Simulation summary

We ran PBE+D3(BJ) on PF5 (pentafluorophosphorane) (I4/m) and found that its volume is 13.1 Å³ per atom.
When Si3GeSn2 (Imm2) is calculated with DFT (LDA), the volume is 24.2 Å³ per atom.
We ran SevenNet-l3i5 (machine-learned potential) on Zn5CdSTe5 (P3m1) and found that its volume is 29.2 Å³ per atom.
We ran MACE-MPA-0+D3(BJ) (machine-learned potential) on Sb4S3Se3 (Pmc21) (uniaxial [001] strain of +1.2%) and found that its volume is 25.7 Å³ per atom.